{"formula": "Hf2BN", "sg": "Cmcm", "xc": "r²SCAN", "absolute value of eQV_zz/h at the nitrogen nucleus [MHz]": 0.798, "frequency of the uppermost N NQR line [MHz]": 0.664}
{"formula": "Na6NpO6", "sg": "R-3", "xc": "r²SCAN+U", "absolute value of eQV_zz/h at the oxygen nucleus [MHz]": 1.62, "frequency of the uppermost O NQR line [MHz]": 0.467}